Computed values

compound, symmetry, method, density of states N(E) averaged over approximately EF ± 0.2 eV [states/eV per atom]
trigonal Ir₂HfSc₂, P3̄m1, DFT-LDA, 0.601
MgYSc2O, P4/mmm, SCAN, 0.565